First-principles data

[DFT-r2SCAN] PtInF6 [P-1], neutral fluorine vacancy (VF) (site 1 of 3), supercell of 32 atoms: average outward displacement of the defect's nearest neighbors = -0.350 Å, maximum host-atom displacement = 0.702 Å
[DFT-r2SCAN] CoFeNiO4 [Imma], neutral oxygen vacancy (VO) (next to 1 Co, 1 Fe and 2 Ni), supercell of 28 atoms: average outward displacement of the defect's nearest neighbors = -0.034 Å, maximum host-atom displacement = 0.149 Å
[DFT-r2SCAN] SnSi10C [Pm], neutral silicon vacancy (VSi) (site 1 of 10), supercell of 48 atoms: average outward displacement of the defect's nearest neighbors = -0.305 Å, maximum host-atom displacement = 0.456 Å
[DFT-r2SCAN] Ti4NbN4 [I4/m], neutral antisite titanium on the niobium sublattice (TiNb), supercell of 36 atoms: average outward displacement of the defect's nearest neighbors = -0.057 Å, maximum host-atom displacement = 0.057 Å
[DFT-r2SCAN] Yb3Cu4Si4 [C2/m], neutral antisite ytterbium on the copper sublattice (YbCu), supercell of 33 atoms: average outward displacement of the defect's nearest neighbors = 0.196 Å, maximum host-atom displacement = 0.346 Å
[DFT-r2SCAN] CaCoPdGe2 [I-4m2], neutral Pd vacancy, 25-atom cell: average outward displacement of the defect's nearest neighbors = -0.363 Å, maximum host-atom displacement = 0.374 Å
[DFT-r2SCAN] Y2Pd5Si2 [P4/mmm], neutral yttrium vacancy (VY) (12-fold site), supercell of 36 atoms: average outward displacement of the defect's nearest neighbors = -0.051 Å, maximum host-atom displacement = 0.056 Å
[DFT-HSE06] Zn2SeTe [R3m], neutral antisite tellurium on the zinc sublattice (TeZn) (next to 1 Se and 3 Te), supercell of 28 atoms: average outward displacement of the defect's nearest neighbors = 0.277 Å, maximum host-atom displacement = 0.680 Å
[DFT-r2SCAN] Sr3CaZn2 [P4/mmm], neutral strontium vacancy (VSr) (14-fold site), supercell of 24 atoms: average outward displacement of the defect's nearest neighbors = 0.045 Å, maximum host-atom displacement = 0.473 Å
[DFT-r2SCAN] LaScAl2 [Fm-3m], neutral antisite scandium on the aluminum sublattice (ScAl), supercell of 32 atoms: average outward displacement of the defect's nearest neighbors = 0.068 Å, maximum host-atom displacement = 0.132 Å
[DFT-r2SCAN] Nb2CSb [R-3m], neutral antimony vacancy (VSb), supercell of 28 atoms: average outward displacement of the defect's nearest neighbors = -0.029 Å, maximum host-atom displacement = 0.052 Å
[DFT-r2SCAN] AuAg2 [I4/mmm], neutral antisite silver on the gold sublattice (AgAu), supercell of 27 atoms: average outward displacement of the defect's nearest neighbors = -0.005 Å, maximum host-atom displacement = 0.007 Å
[DFT-r2SCAN] La4IrSe2S [P2/m], neutral Ir vacancy, 32-atom cell: average outward displacement of the defect's nearest neighbors = 0.118 Å, maximum host-atom displacement = 0.144 Å
[DFT-r2SCAN] NaSr2InBr6 [R3], neutral strontium vacancy (VSr) (site 2 of 2), supercell of 30 atoms: average outward displacement of the defect's nearest neighbors = 0.065 Å, maximum host-atom displacement = 2.302 Å
[DFT-r2SCAN] Mg2YSi2 [P4/mmm], neutral magnesium vacancy (VMg) (site 2 of 2), supercell of 30 atoms: average outward displacement of the defect's nearest neighbors = -0.162 Å, maximum host-atom displacement = 0.324 Å
[DFT-r2SCAN] Na3Sr2CaSb2Bi [Amm2], neutral sodium vacancy (VNa) (site 2 of 2), supercell of 36 atoms: average outward displacement of the defect's nearest neighbors = -0.058 Å, maximum host-atom displacement = 0.252 Å
[DFT-r2SCAN] Ti2CuAl [Pmmm], neutral antisite titanium on the copper sublattice (TiCu), supercell of 32 atoms: average outward displacement of the defect's nearest neighbors = 0.050 Å, maximum host-atom displacement = 0.147 Å
[DFT-r2SCAN] Li2PdTeO6 [R3], neutral palladium vacancy (VPd), supercell of 40 atoms: average outward displacement of the defect's nearest neighbors = 0.214 Å, maximum host-atom displacement = 0.771 Å
[DFT-r2SCAN] AuIn [P21/m], neutral Au-on-In antisite, 24-atom cell: average outward displacement of the defect's nearest neighbors = -0.003 Å, maximum host-atom displacement = 0.048 Å
[DFT-r2SCAN] In3Al2Sb5 [I-4m2], neutral Sb vacancy (next to 2 Al and 2 In), 30-atom cell: average outward displacement of the defect's nearest neighbors = -0.246 Å, maximum host-atom displacement = 1.423 Å
[DFT-HSE06] Sc3InAl4N8 [Pm], neutral aluminum vacancy (VAl) (site 3 of 4), supercell of 48 atoms: average outward displacement of the defect's nearest neighbors = 0.259 Å, maximum host-atom displacement = 0.302 Å
[DFT-r2SCAN] Sc2IrBiO8 [Cmmm], neutral antisite iridium on the scandium sublattice (IrSc), supercell of 24 atoms (remark: not the ground state): average outward displacement of the defect's nearest neighbors = -0.075 Å, maximum host-atom displacement = 0.110 Å
[DFT-PBEsol] YPt2Zn [P4/mmm], neutral antisite platinum on the zinc sublattice (PtZn), supercell of 32 atoms: average outward displacement of the defect's nearest neighbors = 0.038 Å, maximum host-atom displacement = 0.118 Å
[DFT-r2SCAN] MgCdZn2O4 [I-42m], neutral magnesium vacancy (VMg), supercell of 32 atoms: average outward displacement of the defect's nearest neighbors = 0.227 Å, maximum host-atom displacement = 0.227 Å